When a vacuum-separated HfO2 (110) slab containing 6 cation planes and constructed from the tetragonal structure (space group P42/nmc) (Miller indices referred to a 3.6 × 3.6 × 5.2 Å cell, under +1.5% biaxial strain, clean surfaces, symmetry-constrained) is calculated with r²SCAN+rVV10 (remark: not checked against measurements; keeps its phase only while its symmetry is held), the spacing between cation layers 1 and 2 (counted from the surface, mean of both faces) is 2.561 Å, the spacing between cation layers 2 and 3 (counted from the surface, mean of both faces) is 2.533 Å and the spacing between cation layers 3 and 4 (counted from the surface, mean of both faces) is 2.521 Å. When an unsupported 6-cation-layer (001) slab cleaved from ferroelectric o-Hf0.5Zr0.5O2 (Pca21) (polar axis along c, alternating Hf/Zr layers, 2 OH⁻ added to the positive face and 2 H⁺ to the negative face per 1×2 cell (53 Å²)) is calculated with r²SCAN+rVV10 (remark: not checked against measurements), the spacing between cation layers 1 and 2 (counted from the polarization's positive face) is 2.417 Å, the spacing between cation layers 2 and 3 (counted from the polarization's positive face) is 2.521 Å, the spacing between cation layers 3 and 4 (counted from the polarization's positive face) is 2.514 Å, the spacing between cation layers 4 and 5 (counted from the polarization's positive face) is 2.546 Å and the spacing between cation layers 5 and 6 (counted from the polarization's positive face) is 2.562 Å. When a free-standing (011) film of 10 cation layers cut from monoclinic (P21/c) ZrO2 (bare) is calculated with r²SCAN+rVV10 (remark: not checked against measurements), the spacing between cation layers 1 and 2 (counted from the surface, mean of both faces) is 1.287 Å, the spacing between cation layers 2 and 3 (counted from the surface, mean of both faces) is 2.272 Å, the spacing between cation layers 3 and 4 (counted from the surface, mean of both faces) is 1.507 Å, the spacing between cation layers 4 and 5 (counted from the surface, mean of both faces) is 2.168 Å and the spacing between cation layers 5 and 6 (counted from the surface, mean of both faces) is 1.534 Å.